First-principles data

## orthorhombic NiCo4Si10 (space group Immm, no. 71), -1.6% biaxial strain in the (001) plane
r²SCAN results
DOS within ~0.4 eV of EF: 0.266 states/eV per atom
elastic strain energy: 7.423 meV per atom
average in-plane stress (σxx + σyy)/2 (tensile > 0): -6.205 GPa

## TaMo3S8 (space group Pmm2), -0.8% uniaxial strain along [001]
r²SCAN+D3(BJ) results
DOS within ~0.4 eV of EF: 0.211 states/eV per atom
elastic strain energy: 0.839 meV per atom
axial stress under uniaxial loading (tensile positive): -1.709 GPa

## orthorhombic Al2CuO2S2 (space group Imma, no. 74), +1% uniaxial strain along [010]
GGA-PBE results
DOS within ~0.4 eV of EF: 0.258 states/eV per atom

## monoclinic Al8Cd2PtNi (space group P2/m, no. 10), +1.5% biaxial strain in the (001) plane
GGA-PBE results
DOS within ~0.4 eV of EF: 0.312 states/eV per atom

## orthorhombic Ir2RuWO8 (space group Cmmm, no. 65)
r²SCAN results
DOS within ~0.4 eV of EF: 0.346 states/eV per atom

## NbW3Se6Te2 (space group Pm), +0.8% uniaxial strain along [010]
WC results
remark: doubtful
DOS within ~0.4 eV of EF: 0.277 states/eV per atom

## NbZr3O8 (space group I4/mmm), at 1.5 GPa
GGA-PBEsol results
DOS within ~0.4 eV of EF: 0.331 states/eV per atom

## Al6N5P (space group P3m1), +2% biaxial strain in the (0001) plane
RPBE results
DOS within ~0.4 eV of EF: 0.044 states/eV per atom

## hexagonal SnFe2Si (space group P-6m2, no. 187)
GGA-PBEsol results
DOS within ~0.4 eV of EF: 0.910 states/eV per atom
spin polarisation in the vicinity of the Fermi level: -58.51 %
largest single-site spin moment (m_max): 1.154 μB

## TaNbGe4 (space group P2)
revPBE results
DOS within ~0.4 eV of EF: 0.326 states/eV per atom

## monoclinic NbTaV2O8 (space group Pm, no. 6), spins alternating (010) planes
vdW-DF-C09 results
DOS within ~0.4 eV of EF: 0.589 states/eV per atom
largest single-site spin moment (m_max): 1.143 μB

## trigonal GaPdLiF6 (space group P-31c, no. 163)
r²SCAN results
DOS within ~0.4 eV of EF: 0.566 states/eV per atom